Computed values

## Cu2HgSnTe3S (I-42m, no. 121), statistically disordered mixed crystal
hybrid DFT (HSE06) results
band gap to the lowest conduction band at (0.5, 0.5, 0) on the Brillouin zone boundary: 0.59 eV

## Cu2MgSiSe2S2 (C2, no. 5), (001) surface plane, terminated by half a layer of Mg over Se, from the bulk band edges
hybrid DFT (HSE06) results
ionization energy: 5.7 eV

## Hg3CdS4 (Pmn21, no. 31), fluorine on the sulfur site (FS), Wyck. 2a, frac. coords. 0 0.83 0.13
r2SCAN+rVV10 with HSE06 band edges results
(+/0) CTL above the VBM: 0.89 eV
donor ionization energy (+/0): 0.00 eV

## indium gallium zinc oxide (R3m, no. 160), bismuth on the zinc site (BiZn)
hybrid DFT (HSE06) results
remark: further charges may be stable
zero-phonon line (ZPL) for electron capture at q = +2: 1.96 eV
structural relaxation energy after a defect of charge +2 captures an electron: 0.80 eV
mean phonon energy ħω for electron capture at q = +2: 67 meV
lower bound to the Huang-Rhys S factor for electron capture at a centre in charge state +2: 12.0
classical barrier for nonradiative electron capture in the +2 charge state: 0.41 eV
luminescence band maximum for radiative capture of an electron by the defect with charge +2: 1.15 eV